DD-RSH-CAM run on cubic Sc2O3 (space group Ia-3), interstitial Ag (remark: a further charge may be stable; a lower state may be missing; the guest may have taken a host atom's site; this method missed its lab check) finished: minimum stable charge state = -1 e
HSE run on β-gallium oxide (space group C2/m), gallium-site calcium neighboring hydrogen in an interstitial position, charge +1, spin 1/2, on the Ga site with 6 O at a mean 2.00 Å, about C1 symmetry, nucleus: O with 2 Ga at 1.90 to 2.07 Å and 1 Ca at 2.31 Å, with the most spin finished: oxygen-17 hyperfine interaction tensor eigenvalue closest to zero = 68.3 MHz, intermediate-magnitude principal value of the ¹⁷O hyperfine tensor = 71.3 MHz, ¹⁷O principal hyperfine coupling constant (largest in magnitude) = -307 MHz, core-polarization contribution to the ¹⁷O isotropic hyperfine coupling constant = 107 MHz
r2SCAN on r2SCAN+rVV10 geometries run on porous organosilica glass (SiCOH) with Me/Si = 2/3 (simulation cell: Si₂₇C₁₈O₄₅H₅₄), reaction Si-O + CH3OH → Si-OCH3 + H-O of one molecule with one Si-O bond, one typical bond, r = 1.61 Å, θ(Si–O–Si) = 143°, nearest neighbors of attacked Si: 4 O, of leaving O: 2 Si (remark: not checked against measurements; the glass is a bond-switching model) finished: pre-reactive complex energy relative to the separated reactants (free molecule and empty glass) = -0.28 eV
HSE06-D3(BJ)//r2SCAN+rVV10 run on fluorinated bixbyite Y2O3(111), with 3.1 F per nm², reaction Y* + 3 F* + HI(g) → Y vacancy + YF2I(g) + HF(g) at a top Y atom (originally bonded to 3 O and 3 F), 1.94 nm² cell (remark: r2SCAN+rVV10 missed its lab check on which materials etch) finished: overall reaction energy per atom removed = 8.47 eV
RPBE//rev-vdW-DF2 run on elementary step AlI₃* → AlI₂* + I* on RhAl(110) (Al/Rh termination, Cl precoverage 5.9 nm⁻²), surface cell area 1.01 nm² (remark: the saddle has no imaginary mode on a rigid slab) finished: transition-state level on the energy profile, with the gas-phase reactant as zero = 0.35 eV
LAK on r2SCAN geometries run on a-GaZnO (Ga:Zn = 2:1), Ga atom (bonded to 5 O; 3.05 Å from the defect) at interstitial H (charge -1; as H on metal; nearest metals Zn at 1.6 Å, Ga at 1.9 Å, Ga at 2.9 Å, Ga at 2.9 Å and Ga at 3.0 Å) (remark: such values missed their lab check; a learned potential made the glass; usually not the lowest form at this charge) finished: ⁷¹Ga quadrupole coupling C_Q (eQV_zz/h) = -5.4 MHz
HSE run on Mg3CdTe4 (space group P-43m), Hf on Mg's site, an ordered alloy finished: spectral width of the emission at T = 300 K (h⁺ capture, initial q = +1) = 0.29 eV
HSE run on wurtzite gallium nitride, gallium-site iron neighboring gallium-site tin, charge +1, spin 5/2, about Cs symmetry, nucleus: Ga with 4 N at 1.94 to 1.95 Å, 3.19 Å from the atom with the most spin, mean of 2 alike (remark: the isotropic part lacks core polarization) finished: gallium-69 contact hyperfine constant = 5.90 MHz, ⁶⁹Ga anisotropic hyperfine parameter b (A∥ = a + 2b) = 0.97 MHz
LC-ωPBE run on threefold-coordinated C adatom in a hollow site, bonded to three Si and carrying a dangling bond, near SiO₂ on the polar faces of 4H-SiC (model 3), 0.5 Å into the amorphous SiO2 from interface 1, the Si face, (0001), of 4H-SiC against SiO2, total charge 0, reaction: C• + H2 → C-H + H (remark: one path at one site in one model; the same calculation in HSE06 missed its lab check) finished: transition-state energy relative to the isolated neutral dangling bond and gas-phase H₂ = 0.62 eV, energy of the separated products relative to the separated reactants = -0.26 eV
LAK with a full core hole on r2SCAN geometries run on a-InZnO (In:Zn = 1:2), O atom (neighbours Zn at 1.96 Å (which has 4 O), Zn at 1.97 Å (4 O), Zn at 2.07 Å (4 O), In at 2.21 Å (6 O)), melt-quench model no. 5, without defects, 1 eV smearing, energy calibration from the experimental ZnO peak position (remark: not checked against measurements; a learned potential made the glass) finished: O K-edge absorption intensity at the top of peak 1 of 4 (as a cross section) = 0.94 Mb, O K-edge XANES peak height (absolute cross section, 2nd of 4 peaks) = 0.92 Mb, absolute height of the 3rd of 4 oxygen K-edge absorption peaks = 0.35 Mb, O K-edge XAS intensity at the top of peak 4 of 4 (as a cross section) = 0.35 Mb
RPBE//rev-vdW-DF2 run on CH₃CH(CH₃)OH(ads) → CH₃C(CH₃)OH(ads) + H(ads) on Ru(0001) at a CH₂CHCHCH₂ precoverage of 2.0 nm⁻², surface cell area 1.02 nm² (remark: any barrier to entering the layer is left out) finished: transition-state level on the energy profile, with the gas-phase reactant as zero = 1.63 eV
HSE run on interstitial H atom near the interface of a GeO₂ layer on Ge(001), site in a-GeO₂ at 0.3 Å from interface no. 1, bound to 1 O in the +1 state and to 1 Ge in the -1 state (remark: one site in one model; shallow levels aren't counted; includes a wider rearrangement of the stack) finished: most stable defect charge state with the Fermi energy at the top of the germanium valence band = 1 e, q(EF = EC), Ge = -1 e
r²SCAN run on Al on Zr's site near the interface of amorphous ZrO2 on amorphous Al2O3, 2.7 Å into the amorphous ZrO2 from interface 1, at a site bonded to 8 O, Fermi level at the VBM of amorphous ZrO2, against fcc Al and hcp Zr (remark: one site in one model; includes a wider rearrangement of the stack; not checked against measurements) finished: defect formation energy E_f for q = +1 = 3.38 eV
r²SCAN run on B replacing Si at the N-terminated TiN(111)/C54 TiSi₂(001) coincidence interface, 1 solute atom/1.38 nm², supercell matching 7:19 surface cells, rotation θ = 4.2°, ε(TiN) = -3.1%, -3.6%, with a < b < c (remark: not checked against measurements; an idealized interface, with no sites tried inside the TiN; the solute relaxes over 1 Å off that site) finished: lowest segregation energy, referenced to a substitutional site in bulk TiSi₂ (negative values favour segregation) = -1.81 eV
PBEsol on HSE06 geometries run on 4H-silicon carbide (space group P6₃mc), carbon-site phosphorus neighboring silicon-site phosphorus, 4H polytype, charge +1, spin 1/2, on the hexagonal site of C and the quasi-cubic site of Si, about Cs symmetry, nucleus: C with 4 Si at 1.88 to 1.89 Å, 4.49 Å from the atom with the most spin, mean of 2 alike (remark: this charge is never the stable one) finished: ¹³C Fermi contact term a = 19.6 MHz, b(¹³C) (where A∥ = a + 2b) = 0.66 MHz, spin density integrated over the atom's Voronoi cell = 0.009 electrons
rev-vdW-DF2 run on β-Si₃N₄(0001) with surface densities of 6.0 nm⁻² for NH₂ and 6.0 nm⁻² for NH, band of the bend of NH bonded to two Si (mixed with the antisymmetric Si-N stretch of NH bonded to two Si; the higher in wavenumber of 2 such; 2 modes per cell) at the reacting site after the step Mo(CO)6 → Mo(CO)5* + CO, cell area 1.5 nm² (remark: such values missed their lab check in r2SCAN+rVV10; the product may have lower forms) finished: intensity-weighted mean harmonic frequency = 1149 cm^-1